DFT results

r2SCAN+rVV10 predicts that hexagonal Co(10-11) with a tetragonal TeO₂(101) overlayer (remark: this method missed its lab check) has a high-frequency relative permittivity ε∞ of the film normal to the interface of 5.22.

r2SCAN meta-GGA gives the PdCoO₂/InAlP₂(001) contact an interface energy of -3.16 J m-2.

r2SCAN with HSE06 band edges predicts that the Mo₃Si/GaN(10-10) contact (remark: this method failed its lab check) has an n-SBH of 1.01 eV and a p-SBH of 2.15 eV.

r2SCAN+rVV10 predicts that tetragonal ZnSnP₂(110) with a cubic GaAs(110) overlayer has a reversible work per unit area to separate the interface into two free surfaces of 1.81 J m-2, a d_min across the interface of 2.34 Å and an interface dipole of -0.08 eV.

r2SCAN+rVV10 gives orthorhombic BaGeO₃(001) with a zircon-type HfSiO₄(110) overlayer a work per unit area to separate the interface into two free surfaces of 0.60 J m-2, a minimum atom–atom distance between film and substrate of 2.09 Å and an interface dipole of 2.24 eV.

r2SCAN+rVV10 predicts that Amm2 BaTiO3(100) on Fm-3m MgSe(100) has a work per unit area to separate the interface into two free surfaces of 1.01 J m-2 and a minimum atom–atom distance between film and substrate of 2.64 Å.

r2SCAN+rVV10 predicts that I-42d MgSiAs2(101) on I-42d AgGaS2(101), fit 3 has a reversible work per unit area to separate the interface into two free surfaces of 1.12 J m-2, a d_min across the interface of 2.39 Å and an interface dipole of -1.11 eV.

r2SCAN+rVV10 gives hexagonal GaN(11-20) with a rock-salt TmN(100) overlayer a work per unit area to separate the interface into two free surfaces of 1.20 J m-2, a minimum atom–atom distance between film and substrate of 2.05 Å and an interface dipole of -1.32 eV.

r2SCAN+rVV10 predicts that a ZrSiTe contact to PtS₂ monolayer has an unrelaxed work of separation W_sep of 0.276 J m-2, an interfacial separation d_int of 3.411 Å, a work function Φ of the contact of 4.889 eV and a change in vacuum level upon adsorption of the 2D material of 0.247 eV.

HSE06 + SOC predicts that the junction between In₀.₂₅Ga₀.₇₅As₀.₂₅P₀.₇₅ and In₀.₀₆₂₅Al₀.₂₅Ga₀.₆₈₇₅As on a (001) GaAs substrate has an electron barrier from In₀.₂₅Ga₀.₇₅As₀.₂₅P₀.₇₅ into In₀.₀₆₂₅Al₀.₂₅Ga₀.₆₈₇₅As of -0.042 eV, a hole barrier from In₀.₂₅Ga₀.₇₅As₀.₂₅P₀.₇₅ into In₀.₀₆₂₅Al₀.₂₅Ga₀.₆₈₇₅As of -0.168 eV, a calculated band gap Eg of In₀.₂₅Ga₀.₇₅As₀.₂₅P₀.₇₅ of 1.757 eV and a calculated band gap Eg of In₀.₀₆₂₅Al₀.₂₅Ga₀.₆₈₇₅As of 1.548 eV.

r2SCAN+rVV10 with dielectric-dependent hybrid r2SCAN band edges gives tetragonal ZnGeAs₂(100) on top of tetragonal ZnGeP₂(100), coincidence cell 3 (remark: not checked against measurements) a hole barrier from ZnGeAs₂ into ZnGeP₂ of 0.45 eV and an electron barrier from ZnGeP₂ into ZnGeAs₂ of -0.45 eV.

r2SCAN+rVV10 gives graphene with a rhombohedral YOF(0001) overlayer (remark: this method missed its lab check) a high-frequency relative permittivity ε∞ of the film normal to the interface of 3.11.